First-principles data

Na₃YO₃ (space group Pm3̄m, cubic) / r²SCAN0 / mean atomic volume: 14.1 Å³/atom
Pt₃S₄Se₂ (space group C2/m, monoclinic) / HSE06+D3(BJ) / calculated energy gap: 0.26 eV
ordered In₀.₄Al₀.₆P₀.₄Sb₀.₆ (space group R3m, rhombohedral), at 2 GPa / HSE06 hybrid DFT / calculated minimum direct energy gap: 0.535 eV
TaWAs2 (space group Imm2) / PET-OMAD-S (machine-learned potential) (remark: without LO-TO splitting) / maximum zone-center phonon frequency (no LO-TO splitting): 271 cm⁻¹
InGa₅As₃Sb₃ (space group P3m1, trigonal), +2.4% biaxial strain in the (0001) plane / N12 / calculated energy gap: 0.00 eV
ordered Mg₀.₅Zn₀.₅Ga₃ (space group P4/mmm, tetragonal) / PET-OMat-S (machine-learned potential) / formation energy: -0.02 eV atom⁻¹
Ba₂CaB₂Se₄O₂ (space group P1̄, triclinic) / SevenNet-0+D3(BJ) (machine-learned potential) (remark: without LO-TO splitting) / maximum zone-center phonon frequency (no LO-TO splitting): 1280 cm⁻¹
Ca₃AlN (space group Pm3̄m, cubic) / HSE06 hybrid DFT / mean atomic volume: 23.6 Å³/atom